First-principles data

[ωB97M-V//ωB97X-D3(BJ)] gaseous MnCp(CO)(CNMe)⁺, sextet, cation of: carbonyl(cyclopentadienyl)(methyl isocyanide)manganese (remark: a ground state's spin is unsure): electronic spin-state splitting E_quartet − E_sextet = 0.00 eV